Simulation summary

Task: estimate the DFT (PBEsol) result for TiNiCu(110) (No. 107) (8.9 Å film).
Answer: electronic density of states near the Fermi level (within about 0.2 eV) 0.643 states/eV per atom

Task: estimate the DFT (PBE) result for a (110) film of MgAg2La (about 10 Å thick (on the ordered crystal's own axes)).
Answer: electronic density of states near the Fermi level (within about 0.2 eV) 0.797 states/eV per atom

Q: What does DFT (PBEsol) give for PtNiSi (No. 119)?
A: The electronic density of states near the Fermi level (within about 0.2 eV) is 0.500 states/eV per atom and the mean Fermi speed is 5.727 10⁵ m/s.

Q: What does PBE+D3(BJ) give for MoPI (P63mc)?
A: The electronic density of states near the Fermi level (within about 0.2 eV) is 0.255 states/eV per atom, the Voigt–Reuss–Hill shear modulus is 58.37 GPa, the polycrystalline Young's modulus (Hill) is 138.1 GPa, the C11 is 174.5 GPa, the C12 is 37.33 GPa and the C13 is 20.19 GPa.

Task: estimate the DFT (PBEsol) result for NaHg2(10-10) (No. 191) (13.4 Å film).
Answer: electronic density of states near the Fermi level (within about 0.2 eV) 0.386 states/eV per atom

Task: estimate the DFT (PBE) result for Li2Ag (No. 160).
Answer: electronic density of states near the Fermi level (within about 0.2 eV) 0.367 states/eV per atom, mean Fermi speed 8.776 10⁵ m/s, Voigt–Reuss–Hill shear modulus 9.73 GPa, polycrystalline Young's modulus (Hill) 26.41 GPa, C11 50.59 GPa and C12 33.12 GPa

Task: estimate the DFT (PBE) result for Pt2Rh(0001) (No. 164) (6.8 Å film).
Answer: electronic density of states near the Fermi level (within about 0.2 eV) 2.224 states/eV per atom

Q: What does DFT (PBE) give for a (111)-cut slab of NbIr3 (about 9 Å thick, with Co for the outermost Ir)?
A: The electronic density of states near the Fermi level (within about 0.2 eV) is 1.087 states/eV per atom and the spin polarisation near the Fermi level is -48.00 %.